First-principles data

* Hf2FeAs2 in P63/mmc: DFT (r2SCAN) magnetic moment per atom 0.0 μB per atom
* Ra2CrH6 in Fm-3m: DFT (r2SCAN) magnetic moment per atom 0.3 μB per atom
* filled skutterudite SrFe4Sb12: DFT (r2SCAN) magnetic moment per atom 0.0 μB per atom
* YMn6Si6 in P6/mmm, No. 191: DFT (r2SCAN) magnetic moment per atom 0.0 μB per atom
* Y4Fe4Al in C2/m, No. 12: DFT (r2SCAN) magnetic moment per atom 0.0 μB per atom
* Zr3Ni4Ge2 in P-62m, No. 189: DFT (r2SCAN) magnetic moment per atom 0.0 μB per atom
* BiMn6O8(PO4) in F-43m, No. 216: r2SCAN+U magnetic moment per atom 1.3 μB per atom
* V4WFe5 in P4/mmm, No. 123: DFT (r2SCAN) magnetic moment per atom 0.6 μB per atom
* LaY2In in I-4m2, No. 119: DFT (r2SCAN) magnetic moment per atom 0.4 μB per atom
* Ti5Co6Ga in Immm: DFT (r2SCAN) magnetic moment per atom 0.4 μB per atom
* NaLi2NpBr8 in P-1: r2SCAN+rVV10 magnetic moment per atom 0.0 μB per atom
* FrCuFeF6 in P1, No. 1: r2SCAN+U magnetic moment per atom 0.0 μB per atom